DFT results

| formula | symmetry | method | remark | computed direct gap Eg,dir [eV] |
|---|---|---|---|---|
| NaZnAs | No. 186 | GW (G₀W₀@r²SCAN) | - | 1.056 |
| BiSb3STe5 | No. 160 | DD-r²SCANH | - | 0.544 |
| In3Ga5P2As6 | No. 160 | GAM | doubtful: the gap is so narrow that the bands may be crossed or inverted | 0.106 |
| InWN3 | No. 161 | r²SCAN | - | 2.331 |